ligand-exchange pathway from WOF4 + SiH2I2 to WOF3I + SiH2FI in the gas phase by ωB97X-D3(BJ) -> W-F distance (reacting bond in the first reactant) 1.85 Å, W-F Mayer bond order (reacting bond in the first reactant) 1.02, Hirshfeld charge on the W in the first reactant 1.01 e, Si-I distance (reacting bond in the second reactant) 2.41 Å, Si-I Mayer bond order (reacting bond in the second reactant) 1.18, Hirshfeld charge on the Si in the second reactant 0.24 e
pre-reactive complex for the protonolysis reaction WOF4 + CH3CH2OH → WO(CH3CH2O)F3 + HF in the gas phase, multiplicity = 1 by ωB97X-D3(BJ) -> W-F distance (bond that the reaction breaks) 1.87 Å, W-F Mayer bond order (bond that the reaction breaks) 0.98, H-O distance (bond that the reaction breaks) 0.97 Å, H-O Mayer bond order (bond that the reaction breaks) 0.95, W-O distance (bond that the reaction forms) 2.34 Å, W-O Mayer bond order (bond that the reaction forms) 0.26
insertion channel of the gas-phase GeH2 + WF6 reaction leading to W(GeH2F)F5 by ωB97X-D3(BJ) -> W-F distance (broken bond, in the product) 3.58 Å, W-F Mayer bond order (broken bond, in the product) 0.03, W-Ge distance (new bond in the product) 2.60 Å, W-Ge Mayer bond order (new bond in the product) 0.90, Ge-F distance (new bond in the product) 1.74 Å, Ge-F Mayer bond order (new bond in the product) 0.93